With PET-MAD-S 1.6 (machine-learned potential), we obtain for Zr₂RuIn in P4/mmm, tetragonal an elastic modulus C44 of 25.30 GPa, a polycrystalline Poisson's ratio ν (Hill average) of 0.353, a polycrystalline longitudinal sound velocity of 4.160 km/s, a polycrystalline shear wave velocity of 1.981 km/s and a Θ_D (elastic) of 243.9 K.

With r2SCAN+SOC, we obtain for delafossite PdCoO₂ in R3̄m, rhombohedral (+1.6% (101̄0) biaxial strain, out-of-plane dimension fixed) a DOS within ~0.2 eV of E_F of 0.142 states/eV per atom, an elastic strain energy of 9.413 meV atom⁻¹ and a mean biaxial stress (tension positive) of 8.855 GPa.

Calculations on CoNi₃In₄ in Im3̄m, cubic with DFT (r2SCAN) yield a softest optical mode frequency at q = 0 (negative if unstable) of 67.25 cm⁻¹.

Calculations on ordered Mg₃Al₀.₅Ga₀.₅ in P4/mmm, tetragonal (using the Mg₆AlSn cell parameters) with HSE12 yield a computed band gap E_g of 0.00 eV.